CsS3I (R3m)
functional: r²SCAN
density ρ: 3.52 g/cm3
E_hull (compound itself excluded from the hull): 628 meV/atom
cohesive energy: 2.24 eV/atom

Mo3Ni6Cu (Pmmm)
functional: PBE
heat of formation: -0.04 eV/atom

Th2ZrS6 (P-62m)
functional: HSE06
calculated minimum direct band gap: 0.70 eV

PdIn2S4 (I4/m)
functional: r²SCAN
calculated minimum direct band gap: 2.22 eV

GdCuSi (P-6m2)
functional: r²SCAN
highest magnetic moment on any atom: 7.15 μ_B
magnetic polarization J: 1.50 T
abs((N_↑ − N_↓)/(N_↑ + N_↓)) at E_F: 29 %
energy of the lowest non-ferromagnetic order relative to the ferromagnetic state: 39 meV per magnetic atom
experiment: GdCuSi (AlB2 type, P6/mmm): saturation moment per atom = 2.3 μB

LiNbN2 (R-3m)
functional: HSE06
calculated electronic band gap: 1.80 eV

Bi2CuMnO6 (P1)
functional: r²SCAN
average volume per atom: 12.0 A^3/atom

Cs2ZnSnO4 (I-4)
functional: HSE06
calculated electronic band gap: 3.77 eV